Calculated properties

[PET-OMAD-S (machine-learned potential)] MoW2O9 [P-3m1]: V/N = 13.7 Å³ per atom
[optB88-vdW] Sn2Si3CGe4 [Cm]: V/N = 22.3 Å³ per atom
[rev-vdW-DF2] GeSb2SeTe3 [R3m]: V/N = 29.9 Å³ per atom
[PET-OMAD-S (machine-learned potential)] PdPtSbSn [P3m1]: V/N = 20.1 Å³ per atom
[PET-OMAD-S (machine-learned potential)] CaNi2P2 [I4/mmm]: V/N = 13.8 Å³ per atom
[r2SCAN meta-GGA] PbPtTh [P-62m]: V/N = 24.6 Å³ per atom
[r2SCAN+D3(BJ)] ZrHf2S4Se2 [C2/m]: V/N = 23.4 Å³ per atom
[DFT (PBE)] SnGe [Imm2]: V/N = 29.9 Å³ per atom